Computed values

According to hybrid DFT (HSE06), substitutional Pt on the Ag site (site 2 of 8) in Ag8CuIn5 (space group P3m1, #156) (12.5% Pt doping) has an electronic density of states near the Fermi level (within about 0.4 eV) of 0.277 states/eV per atom.